Relaxed structures from a DFT study of TiI4 adsorbed on Al-terminated γ-TiAl(110) precovered with 6.6 I per nm²

They can include metastable forms and reference structures, such as a clean host or a free molecule. Learned potentials proposed many of the starting structures, and made any amorphous part.

A slab (Al48I13Ti37), relaxed in rev-vdW-DF2 with the first 48 atoms held:
98
Lattice="12.1905 0 0 -4.0635 11.2331 0 0 0 30" pbc="T T F"
Al 0 1.404 6
Al 4.064 1.404 6
Al 8.127 1.404 6
Al 0 4.212 6
Al 4.064 4.212 6
Al 8.127 4.212 6
Al 0 7.021 6
Al 4.064 7.021 6
Al 8.127 7.021 6
Al 0 9.829 6
Al 4.064 9.829 6
Al 8.127 9.829 6
Ti 2.032 0 7.404
Ti 6.095 0 7.404
Ti 10.159 0 7.404
Ti 2.032 2.808 7.404
Ti 6.095 2.808 7.404
Ti 10.159 2.808 7.404
Ti -2.032 5.617 7.404
Ti 2.032 5.617 7.404
Ti 6.095 5.617 7.404
Ti -2.032 8.425 7.404
Ti 2.032 8.425 7.404
Ti 6.095 8.425 7.404
Al 0 1.404 8.808
Al 4.064 1.404 8.808
Al 8.127 1.404 8.808
Al 0 4.212 8.808
Al 4.064 4.212 8.808
Al 8.127 4.212 8.808
Al 0 7.021 8.808
Al 4.064 7.021 8.808
Al 8.127 7.021 8.808
Al 0 9.829 8.808
Al 4.064 9.829 8.808
Al 8.127 9.829 8.808
Ti 2.032 0 10.212
Ti 6.095 0 10.212
Ti 10.159 0 10.212
Ti 2.032 2.808 10.212
Ti 6.095 2.808 10.212
Ti 10.159 2.808 10.212
Ti -2.032 5.617 10.212
Ti 2.032 5.617 10.212
Ti 6.095 5.617 10.212
Ti -2.032 8.425 10.212
Ti 2.032 8.425 10.212
Ti 6.095 8.425 10.212
Al 8.14 1.349 11.602
Al -0.002 1.44 11.567
Al 4.065 1.389 11.633
Al 4.064 4.224 11.63
Al 8.129 4.176 11.567
Al -0.012 4.267 11.603
Al 8.133 7.019 11.58
Al 8.119 9.832 11.579
Al 4.069 7.026 11.733
Al -0.016 7.068 11.691
Al -0.005 9.825 11.736
Al 4.079 9.782 11.69
Ti 10.159 2.809 12.891
Ti 1.919 0.036 12.954
Ti 6.158 2.7 12.973
Ti 1.972 2.913 12.973
Ti 6.204 5.579 12.952
Ti 10.078 5.634 12.992
Ti -2.156 8.431 13.044
Ti 6.216 8.418 13.042
Ti 6.174 11.217 12.993
Ti 1.973 5.695 13.07
Ti 2.099 11.152 13.083
Ti 2.03 8.425 13.208
Al 3.88 1.289 14.335
Al 4.245 4.327 14.332
Al 8.32 1.298 14.395
Al -0.059 1.421 14.362
Al 8.18 4.197 14.361
Al -0.197 4.322 14.393
Al 8.11 6.981 14.494
Al 8.138 9.869 14.495
Al 5.258 6.952 15.038
Al -1.199 9.895 15.04
Al -1.119 7.009 15.062
Al 5.168 9.838 15.056
I 2.429 6.692 15.625
I 1.61 10.17 15.651
I 4.085 2.809 16.61
I 8.14 2.772 16.684
I 0.043 2.858 16.68
I 6.917 6.624 17.153
I -2.867 10.213 17.156
I -0.919 6.687 17.6
I 4.967 10.143 17.598
I 3.175 6.076 19.506
I 2.179 2.087 20.268
I 6.177 3.316 20.297
Ti 3.779 3.99 20.857
I 3.594 4.522 23.34

A slab (Al48I13Ti37), relaxed in rev-vdW-DF2 with the first 48 atoms held:
98
Lattice="12.1905 0 0 -4.0635 11.2331 0 0 0 30" pbc="T T F"
Al 0 1.404 6
Al 4.064 1.404 6
Al 8.127 1.404 6
Al 0 4.212 6
Al 4.064 4.212 6
Al 8.127 4.212 6
Al 0 7.021 6
Al 4.064 7.021 6
Al 8.127 7.021 6
Al 0 9.829 6
Al 4.064 9.829 6
Al 8.127 9.829 6
Ti 2.032 0 7.404
Ti 6.095 0 7.404
Ti 10.159 0 7.404
Ti 2.032 2.808 7.404
Ti 6.095 2.808 7.404
Ti 10.159 2.808 7.404
Ti -2.032 5.617 7.404
Ti 2.032 5.617 7.404
Ti 6.095 5.617 7.404
Ti -2.032 8.425 7.404
Ti 2.032 8.425 7.404
Ti 6.095 8.425 7.404
Al 0 1.404 8.808
Al 4.064 1.404 8.808
Al 8.127 1.404 8.808
Al 0 4.212 8.808
Al 4.064 4.212 8.808
Al 8.127 4.212 8.808
Al 0 7.021 8.808
Al 4.064 7.021 8.808
Al 8.127 7.021 8.808
Al 0 9.829 8.808
Al 4.064 9.829 8.808
Al 8.127 9.829 8.808
Ti 2.032 0 10.212
Ti 6.095 0 10.212
Ti 10.159 0 10.212
Ti 2.032 2.808 10.212
Ti 6.095 2.808 10.212
Ti 10.159 2.808 10.212
Ti -2.032 5.617 10.212
Ti 2.032 5.617 10.212
Ti 6.095 5.617 10.212
Ti -2.032 8.425 10.212
Ti 2.032 8.425 10.212
Ti 6.095 8.425 10.212
Al 8.139 1.349 11.603
Al -0.002 1.44 11.567
Al 4.063 1.392 11.631
Al 4.062 4.227 11.633
Al 8.129 4.177 11.567
Al -0.013 4.268 11.602
Al 8.135 7.018 11.579
Al 8.12 9.831 11.579
Al 4.069 7.025 11.736
Al -0.016 7.068 11.691
Al -0.005 9.824 11.733
Al 4.08 9.781 11.69
Ti 10.158 2.808 12.891
Ti 1.921 0.037 12.953
Ti 6.155 2.704 12.973
Ti 1.968 2.916 12.973
Ti 6.209 5.58 12.954
Ti 10.08 5.633 12.993
Ti -2.153 8.432 13.043
Ti 6.22 8.418 13.044
Ti 6.176 11.216 12.993
Ti 1.965 5.697 13.083
Ti 2.093 11.154 13.07
Ti 2.033 8.424 13.208
Al 3.882 1.288 14.333
Al 4.248 4.329 14.335
Al 8.324 1.296 14.393
Al -0.054 1.42 14.36
Al 8.186 4.196 14.361
Al -0.193 4.316 14.396
Al 8.116 6.981 14.494
Al 8.144 9.869 14.495
Al 5.263 6.955 15.04
Al -1.195 9.896 15.038
Al -1.105 7.01 15.057
Al 5.182 9.841 15.063
I 1.635 10.157 15.622
I 2.453 6.678 15.651
I 4.043 2.808 16.609
I -0.011 2.839 16.686
I 8.086 2.764 16.681
I 6.921 6.639 17.16
I -2.85 10.219 17.156
I -0.905 6.699 17.599
I 4.982 10.17 17.601
I 0.887 10.747 19.5
I 1.949 2.269 20.3
I 5.947 3.496 20.274
Ti 4.346 1.592 20.859
I 4.529 1.053 23.341

A slab (Al48I13Ti37), relaxed in rev-vdW-DF2 with the first 48 atoms held:
98
Lattice="12.1905 0 0 -4.0635 11.2331 0 0 0 30" pbc="T T F"
Al 0 1.404 6
Al 4.064 1.404 6
Al 8.127 1.404 6
Al 0 4.212 6
Al 4.064 4.212 6
Al 8.127 4.212 6
Al 0 7.021 6
Al 4.064 7.021 6
Al 8.127 7.021 6
Al 0 9.829 6
Al 4.064 9.829 6
Al 8.127 9.829 6
Ti 2.032 0 7.404
Ti 6.095 0 7.404
Ti 10.159 0 7.404
Ti 2.032 2.808 7.404
Ti 6.095 2.808 7.404
Ti 10.159 2.808 7.404
Ti -2.032 5.617 7.404
Ti 2.032 5.617 7.404
Ti 6.095 5.617 7.404
Ti -2.032 8.425 7.404
Ti 2.032 8.425 7.404
Ti 6.095 8.425 7.404
Al 0 1.404 8.808
Al 4.064 1.404 8.808
Al 8.127 1.404 8.808
Al 0 4.212 8.808
Al 4.064 4.212 8.808
Al 8.127 4.212 8.808
Al 0 7.021 8.808
Al 4.064 7.021 8.808
Al 8.127 7.021 8.808
Al 0 9.829 8.808
Al 4.064 9.829 8.808
Al 8.127 9.829 8.808
Ti 2.032 0 10.212
Ti 6.095 0 10.212
Ti 10.159 0 10.212
Ti 2.032 2.808 10.212
Ti 6.095 2.808 10.212
Ti 10.159 2.808 10.212
Ti -2.032 5.617 10.212
Ti 2.032 5.617 10.212
Ti 6.095 5.617 10.212
Ti -2.032 8.425 10.212
Ti 2.032 8.425 10.212
Ti 6.095 8.425 10.212
Al 8.14 1.349 11.601
Al -0.002 1.442 11.567
Al 4.066 1.388 11.635
Al 4.065 4.223 11.63
Al 8.128 4.177 11.566
Al -0.01 4.268 11.605
Al 8.131 7.018 11.579
Al 8.117 9.832 11.579
Al 4.069 7.026 11.73
Al -0.014 7.068 11.695
Al -0.003 9.825 11.74
Al 4.08 9.783 11.687
Ti 10.157 2.811 12.89
Ti 1.917 0.036 12.953
Ti 6.162 2.699 12.974
Ti 1.976 2.913 12.974
Ti 6.201 5.577 12.952
Ti 10.073 5.635 12.991
Ti -2.16 8.433 13.04
Ti 6.21 8.419 13.04
Ti 6.168 11.219 12.991
Ti 1.979 5.696 13.075
Ti 2.108 11.152 13.086
Ti 2.038 8.426 13.211
Al 3.881 1.283 14.338
Al 4.246 4.318 14.333
Al 8.318 1.307 14.403
Al -0.064 1.419 14.355
Al 8.178 4.196 14.367
Al -0.2 4.327 14.388
Al 8.103 6.981 14.489
Al 8.131 9.868 14.493
Al 5.244 6.953 15.031
Al -1.209 9.895 15.039
Al -1.126 7.014 15.057
Al 5.155 9.841 15.05
I 2.426 6.69 15.639
I 1.604 10.168 15.65
I 4.115 2.798 16.614
I 8.173 2.787 16.704
I 0.073 2.854 16.664
I -2.907 10.199 17.143
I 6.883 6.621 17.156
I -0.938 6.693 17.593
I 4.964 10.149 17.592
I 2.937 5.527 19.535
I 2.729 1.433 20.211
I -0.686 3.775 20.626
Ti 1.842 3.706 20.96
I 2.406 4.09 23.414

A slab (Al48I13Ti37), relaxed in rev-vdW-DF2 with the first 48 atoms held:
98
Lattice="12.1905 0 0 -4.0635 11.2331 0 0 0 30" pbc="T T F"
Al 0 1.404 6
Al 4.064 1.404 6
Al 8.127 1.404 6
Al 0 4.212 6
Al 4.064 4.212 6
Al 8.127 4.212 6
Al 0 7.021 6
Al 4.064 7.021 6
Al 8.127 7.021 6
Al 0 9.829 6
Al 4.064 9.829 6
Al 8.127 9.829 6
Ti 2.032 0 7.404
Ti 6.095 0 7.404
Ti 10.159 0 7.404
Ti 2.032 2.808 7.404
Ti 6.095 2.808 7.404
Ti 10.159 2.808 7.404
Ti -2.032 5.617 7.404
Ti 2.032 5.617 7.404
Ti 6.095 5.617 7.404
Ti -2.032 8.425 7.404
Ti 2.032 8.425 7.404
Ti 6.095 8.425 7.404
Al 0 1.404 8.808
Al 4.064 1.404 8.808
Al 8.127 1.404 8.808
Al 0 4.212 8.808
Al 4.064 4.212 8.808
Al 8.127 4.212 8.808
Al 0 7.021 8.808
Al 4.064 7.021 8.808
Al 8.127 7.021 8.808
Al 0 9.829 8.808
Al 4.064 9.829 8.808
Al 8.127 9.829 8.808
Ti 2.032 0 10.212
Ti 6.095 0 10.212
Ti 10.159 0 10.212
Ti 2.032 2.808 10.212
Ti 6.095 2.808 10.212
Ti 10.159 2.808 10.212
Ti -2.032 5.617 10.212
Ti 2.032 5.617 10.212
Ti 6.095 5.617 10.212
Ti -2.032 8.425 10.212
Ti 2.032 8.425 10.212
Ti 6.095 8.425 10.212
Al 8.139 1.349 11.601
Al -0.002 1.442 11.567
Al 4.066 1.388 11.634
Al 4.064 4.223 11.63
Al 8.127 4.177 11.566
Al -0.01 4.269 11.605
Al 8.131 7.019 11.578
Al 8.117 9.832 11.579
Al 4.068 7.026 11.73
Al -0.013 7.068 11.696
Al -0.002 9.824 11.741
Al 4.079 9.783 11.686
Ti 10.154 2.811 12.888
Ti 1.919 0.035 12.953
Ti 6.161 2.698 12.973
Ti 1.976 2.913 12.973
Ti 6.201 5.579 12.95
Ti 10.071 5.636 12.991
Ti -2.159 8.431 13.041
Ti 6.21 8.421 13.04
Ti 6.167 11.219 12.989
Ti 1.982 5.699 13.079
Ti 2.108 11.15 13.088
Ti 2.04 8.426 13.217
Al 3.884 1.28 14.335
Al -0.065 1.416 14.349
Al 4.248 4.322 14.329
Al 8.318 1.307 14.402
Al 8.176 4.196 14.366
Al -0.199 4.331 14.383
Al 8.102 6.981 14.489
Al 8.131 9.867 14.494
Al 5.243 6.956 15.03
Al -1.205 9.893 15.038
Al -1.129 7.01 15.063
Al 5.156 9.844 15.051
I 2.437 6.677 15.657
I 1.607 10.166 15.658
I 4.106 2.811 16.604
I 8.159 2.783 16.701
I 0.054 2.856 16.65
I -2.918 10.187 17.13
I 6.885 6.626 17.153
I -0.934 6.685 17.602
I 4.981 10.167 17.595
I 2.271 4.521 19.898
I 3.747 0.622 19.984
I -0.328 1.306 20.385
Ti 1.99 2.209 20.954
I 2.268 2.37 23.48
